According to r²SCAN, the molybdenum phosphide MoP [P-6m2] (WC-type structure, in shear on (0001) along [2-1-10], other stresses relaxed) (remark: past the first instability in r2SCAN) has a shortest Mo-P distance (among the unstrained crystal's neighbours, at the highest stress) of 2.3 Å and a longest Mo-P distance (among the unstrained crystal's neighbours, at the highest stress) of 2.86 Å.